First-principles data

alpha-quartz silica, As_Si–H_i pair, M_tot = 1 μ_B at q = +1, M_tot = 0 μ_B at q = 0, metastable state at q = 0
functional: HSE06
remark: one charge is never the lowest (negative U); from an extrapolated curve; such barriers missed their lab check, and real ones can be far lower
classical electron trapping barrier from configuration-coordinate potential energy curves, defect charge +1 before capture: 2.37 eV

amorphous InGaZnO_x (In/Ga/Zn molar ratio 1/4/1), O atom (neighbours Ga at 1.88 Å (which has 4 O), Ga at 2.00 Å (5 O), Ga at 2.14 Å (6 O); 2.95 Å from the defect) at an O vacancy (charge +1; the missing O was bonded to 1 In and 1 Ga; nearest metals Ga at 1.9 Å, In at 1.9 Å, Ga at 2.7 Å, Zn at 3.0 Å and Ga at 3.6 Å)
functional: HSE06 on r2SCAN geometries
remark: a learned potential made the glass; this form is never the stable one in HSE06
s-like net spin within the atom's PAW radius: 0.003 electrons
p-orbital spin population in the atom's PAW sphere: 0.037 electrons

silver in #225, Cl atom adsorption on the (111) surface, surface: vicinal (332) (unreconstructed), step: B (close-packed, triangular microfacet), terrace width: 13.2 Å, coverage: 1 Cl/8.6 Å of step, site: hcp at step, coordination: 1 Ag_edge + 2 Ag_terrace
functional: r2SCAN+rVV10 on rescaled PBEsol geometries
remark: not checked against measurements
E − E(most stable terrace site): -0.03 eV

Dy2O3 in Ia-3, Hf on Dy's site, on the 8a site with 6 O neighbours at a mean 2.28 Å
functional: r2SCAN with HSE06 band edges
remark: a lower state may be missing; spin-orbit coupling matters here, and is left out; a charge may not be stable; less sure for a partly filled d or f shell; the host's gap may be too narrow; this method missed its lab check
(+/-) transition level above the valence band: 5.37 eV
(+/-) transition level below the conduction band: 0.08 eV

low-density amorphous InGaZnO4 (5.24 g/cm³), O atom (of a hydroxyl; neighbours Zn at 1.97 Å (which has 4 O), Zn at 2.17 Å (4 O), In at 2.20 Å (5 O); H at 0.970 Å; 0.97 Å from the defect) at interstitial H (charge +1; as a hydroxyl; nearest metals Zn at 2.4 Å, In at 2.6 Å, Zn at 2.6 Å, Zn at 2.8 Å and In at 2.9 Å)
functional: r2SCAN
remark: such values missed their lab check; a learned potential made the glass
NQCC C_Q for ¹⁷O: -6.39 MHz
asymmetry parameter η of the electric field gradient tensor: 0.47

amorphous InGaZnO_x (In/Ga/Zn molar ratio 4/2/3), 14 O atoms (those within 4 Å of the defect) at an O vacancy (charge 0; the missing O was bonded to 2 In and 1 Ga; nearest metals Ga at 1.6 Å, In at 1.8 Å, In at 1.9 Å, In at 3.1 Å and Ga at 3.3 Å)
functional: r2SCAN
remark: not checked against measurements; a learned potential made the glass
average initial-state O 1s core-level binding energy shift relative to the same atoms in the defect-free structure: 0.02 eV

a single Al adatom at a B step (with a triangular microfacet) of Cu(111)
functional: transition-state theory on r2SCAN+rVV10
remark: this method missed its lab check on barriers; the adatom is metastable, as it's lower once it enters or rearranges the surface
jump rate per path over the step edge to the lower terrace at 25 °C: 7200 s⁻¹
jump rate per path over the step edge to the lower terrace at 100 °C: 400000 s⁻¹
jump rate per path over the step edge to the lower terrace at 250 °C: 3.9e+07 s⁻¹
jump rate per path over the step edge to the lower terrace at 400 °C: 5e+08 s⁻¹

cubic indium arsenide in #216, point defect H_As, charge state +2, off-site H (interstitial–vacancy-like), free-carrier scattering neglected, defect concentration 1×10²⁰ cm⁻³
functional: HSE06 (partly with r2SCAN force constants) + T-matrix and Boltzmann transport
remark: the same calculation in r2SCAN missed its lab check on dopants that give free carriers; the defect's scattering is probably a little low
defect contribution to the mean phonon scattering rate at 0.5 THz: 0.64 ns⁻¹
defect contribution to the mean phonon scattering rate at 1 THz: 28 ns⁻¹
defect contribution to the mean phonon scattering rate at 1.5 THz: 85 ns⁻¹
defect contribution to the mean phonon scattering rate at 2 THz: 82 ns⁻¹